Crystal & System & Method & sum of IAO charges on the outer-shell water molecules [e] \\
\hline
[Pb(C4H5O6)(H2O)3]⁺(aq) & seesaw, singlet, ligand bound by 1 carboxyl O, protonated at alcohol O ×2 and carboxyl O; ligand, in any protonation state: L-tartrate & ωB97M-V/SMD//B3LYP-D4 with 12 explicit outer waters & 0.25 \\
[VO(C2H6O7P2)(H2O)3]⁰(aq) & octahedral, doublet, ligand bound by 2 phosphoryl O, protonated at alcohol O and phosphoryl O ×2; ligand, in any protonation state: 1-hydroxyethane-1,1-diphosphonate & ωB97M-V/SMD//B3LYP-D4 with 12 explicit outer waters & 0.23 \\
[Mn(NO3)2(H2O)4]⁰(aq) & pentagonal bipyramidal, sextet, ligand bound by 3 O; ligand, in any protonation state: nitrate & ωB97M-V/SMD//B3LYP-D4 with 12 explicit outer waters & 0.16 \\
[SnCl2(H2O)]⁰(aq) & trigonal-pyramidal geometry, singlet state & ωB97M-V/SMD//B3LYP-D4 with 12 explicit outer waters & 0.08 \\
[Ti(H3SiO4)(H2O)5]²⁺ dissolved in water & octahedral, doublet, ligand bound by 1 O, protonated at O ×3; ligand, in any protonation state: silicate & ωB97M-V/SMD//B3LYP-D4 with 12 explicit outer waters & 0.79 \\
[Fe(C7H4O3)(H2O)4]⁺(aq) & octahedral, sextet, ligand bound by 1 carboxyl O and 1 phenolic O; ligand, in any protonation state: salicylate & ωB97M-V/SMD//B3LYP-D4 with 12 explicit outer waters & 0.44 \\
[Hg(C2H7NO)(OH)]⁺(aq) & T-shaped, singlet, ligand bound by 1 alcohol OH and 1 amine N, protonated at coordinated alcohol O; ligand, in any protonation state: ethanolamine & ωB97M-V/SMD//B3LYP-D4 with 12 explicit outer waters & -0.02 \\
Ga(C10H12N2O8)(OH)²⁻ (aq) & octahedral, singlet, ligand bound by 2 amine N and 3 carboxyl O; ligand, in any protonation state: ethylenediaminetetraacetate & ωB97M-V/SMD//B3LYP-D4 with 12 explicit outer waters & -0.59 \\
[Ti(C6H13NO3)(OH)2]⁰(aq) & octahedral, singlet, ligand bound by 2 alcohol O, 1 alcohol OH and 1 amine N, protonated at coordinated alcohol O; ligand, in any protonation state: triethanolamine & ωB97M-V/SMD//B3LYP-D4 with 12 explicit outer waters & -0.13 \\
[Ru(C2H8N2)3]3+ (solvent: water) & octahedral, doublet, ligand bound by 6 amine N; ligand, in any protonation state: ethylenediamine & ωB97M-V/SMD//B3LYP-D4 with 12 explicit outer waters & 0.31 \\